Calculated properties

MnPdTe (No. 160) by PBEsol => ΔEf -0.15 eV per atom